{"formula": "α-cristobalite SiO2(101) with 4.9 single silanols per nm²", "case": "band of the C-N stretch of N bonded to C and Mo (mixed with the Mo-N stretch of N bonded to C and Mo; the higher in wavenumber of 2 such; one mode per cell) at the reacting site after the step O-H* + Mo(NtBu)2(NMe2)2 → O-Mo(NtBu)2(NMe2)* + HNMe2, 1.6 nm² cell", "xc": "rev-vdW-DF2", "remark": "such values missed their lab check in r2SCAN+rVV10; the product may have lower forms", "harmonic wavenumber [cm-1]": 1232}
{"formula": "Hf1 O2", "sg": "#29", "case": "O self-interstitial, charge 0, at a 3-fold site of O, C1 symmetry, local vibrational mode: the only one, mainly a stretch of O-O", "xc": "HSE06 at r²SCAN's lattice", "remark": "its lab check passed, but had no case like this", "harmonic wavenumber [cm-1]": 1050}
{"formula": "β-SiC", "case": "B substitutional on Si adjacent to a C-on-Si antisite, 3C polytype, charge 0, Cs symmetry, local vibrational mode: the highest of 6, mostly of atoms other than the defect's C and B, in a phonon gap", "xc": "RPBE at r²SCAN's lattice", "remark": "its lab check passed, but had no case like this", "harmonic wavenumber [cm-1]": 712}
{"formula": "clean Mo(110) surface", "case": "band of the umbrella of CH3 bonded to N (mixed with the antisymmetric deformation of CH3 bonded to Mo and Si; 2 modes per cell) at the reacting site after the step SiMe3(NMe2) → SiMe3* + NMe2*, 1.1 nm² supercell", "xc": "r²SCAN+rVV10", "remark": "such values missed their lab check in r2SCAN+rVV10; the product may have lower forms", "harmonic wavenumber (intensity-weighted mean) [cm-1]": 1438}